Within r2SCAN+rVV10, a free-standing (-111) film of 6 cation layers cut from monoclinic (P21/c) Hf0.5Zr0.5O2 (Hf and Zr in alternate planes, bare, doped with 2 N for O and 1 O vacancy per 44 Å² cell, dopants in the middle layers) (remark: not checked against measurements) is found to have a solution energy (taking up NH3 and giving off H2O) of 3.319 eV per N and a magnitude of the change on doping in the vacuum-level step of 0.28 eV.

one Al atom on free-standing intact monolayer h-BN under 2% biaxial tension (adsorption minimum, periodically repeated 72-atom sheet) was studied in r2SCAN+rVV10, where its highest filled level relative to the vacuum (on the atom's side) equals -3.21 eV and its lowest empty level relative to the vacuum (on the atom's side) equals -2.42 eV.

Within r2SCAN-D4//ωB97X-D3(BJ), electron-impact cracking of C2HF gas to C2H⁺ + F + 2e⁻ (parent molecule: fluoroacetylene) is found to have a thermochemical threshold energy at 0 K of 16.88 eV.

The etch step (*Si)2GeF2 + HF(g) → (*Si)GeF3 + *SiH (HF breaking the Ge-Si back bond; once the site has reacted with 1 F2) on Si0.5Ge0.5(100)-(2×1) with its dimer atoms each bearing one F (1.22 nm² cell, Ge site starting with 1.72 and 1.77 Å bonds to F and 2.39 and 2.40 Å bonds to Si) was studied in rev-vdW-DF2//r2SCAN+rVV10 (remark: not checked against measurements; one random arrangement of the alloy), where its adsorption energy before reaction (negative if bound) equals -0.45 eV and its reaction energy (from the separated reactants to the product) equals -0.18 eV.